Q: What does DFT (PBE) give for the (010) face of IrSi2Ti (P21/m) (8.0 Å slab) (remark: doubtful: it includes the strain energy of another functional's geometry)?
A: The surface energy σ is 1.25 J/m2.